Computed values

monoclinic BiAsSb$_2$S$_3$Te$_3$ (#6) by r2SCAN+D3(BJ) -> density ρ 5.927 g/cm³, mean nearest-neighbour distance 2.690 Å, lattice parameter a 6.883 Å, length of lattice vector b 3.997 Å, unit-cell edge length c 10.51 Å, angle between the a and c axes of the conventional cell 102.8 °
monoclinic Au$_4$Ag$_2$Bi$_3$ (#12) by PBEsol -> density ρ 14.02 g/cm³, mean nearest-neighbour distance 2.843 Å, lattice parameter a 10.98 Å, length of lattice vector b 3.196 Å, unit-cell edge length c 11.15 Å, angle between the a and c axes of the conventional cell 99.32 °
orthorhombic MnFeCo$_3$Ni$_3$ (#65) by PBEsol -> density ρ 9.101 g/cm³, mean nearest-neighbour distance 2.452 Å, lattice parameter a 6.955 Å, length of lattice vector b 7.010 Å, unit-cell edge length c 6.941 Å
monoclinic Co$_4$Pd$_3$Pt$_2$ (#12) by PBEsol -> density ρ 13.35 g/cm³, mean nearest-neighbour distance 2.539 Å, lattice parameter a 11.20 Å, length of lattice vector b 3.712 Å, unit-cell edge length c 5.969 Å, angle between the a and c axes of the conventional cell 108.7 °